Calculated properties

harmonic transition-state theory on optB88-vdW//rev-vdW-DF2 predicts that the step H2O2* → OOH* + H* on hfac-precovered Ir(111) (1.9 hfac/nm²) (1.61 nm² cell, hfac: hexafluoroacetylacetonate) (remark: the same calculation in rev-vdW-DF2 missed its lab check on clean surfaces' barriers; the barrier may be far too high, as the path may not begin at the reactant's lowest pose; any barrier to entering the layer is left out; only an estimate, as no saddle converged; may be too fast, as any rise to the separated fragments isn't counted; a reactant or product has no intact minimum; further bonds break past the saddle) has a common logarithm of the reaction probability per surface collision from the gas phase at 300 °C, layer blocking not included of -1.3. harmonic transition-state theory on RPBE//rev-vdW-DF2 predicts that the reaction CH3OH* → CH3O* + H* on Ru(0001) precovered with 2.9 CH2CHCH2 per nm² (1.02 nm² cell) (remark: any barrier to entering the layer is left out) has a common logarithm of the reaction probability per surface collision from the gas phase at 300 °C, layer blocking not included of -11.0. harmonic transition-state theory on RPBE//rev-vdW-DF2 gives SiH2Cl2* dissociation into SiH2Cl* and Cl* on the Si-terminated (112) surface of tetragonal WSi2 with 18.5 preadsorbed W atoms per nm² (in-plane cell area 1.24 nm²) (remark: the layer is metastable; only an estimate, as no saddle converged; further bonds break past the saddle) a log10 of the reaction probability per gas-surface collision at 300 °C of 0.0. harmonic transition-state theory on rev-vdW-DF2 predicts that MoO2Br2* dissociation into MoOBr2* and O* on Si-terminated Mo3Si(110) with 7.4 preadsorbed Br atoms per nm² (in-plane cell area 1.35 nm²) (remark: this method missed its lab check on clean surfaces' barriers; the layer rearranges into a higher form than its reference, and a lower one may exist; any barrier to entering the layer is left out; no saddle, and the path may rise further; may be too fast, as any rise to the separated fragments isn't counted) has a common logarithm of the reaction probability per surface collision from the gas phase at 300 °C, layer blocking not included of -9.2.